Calculated properties

compound, space group, case, functional, bulk resistivity at room temperature [μΩ cm]
AlCaBa₂, #99, keeping the Sr₂CaAl lattice, GGA-PBEsol, 102.9
CdZnPtRh, #47, keeping the RhPtZnIn lattice, r²SCAN, 8.0